Au2HgSiS3Te (Cm) | r²SCAN+D3(BJ)-ATM (remark: doubtful: it relaxed to a cell whose proportions differ from the given one's by over 8%) | direction-averaged hole mass m_h (harmonic mean) 0.457 m0
MoN3TaW (R3) | r²SCAN+D3(BJ)-ATM | E_form -0.69 eV per atom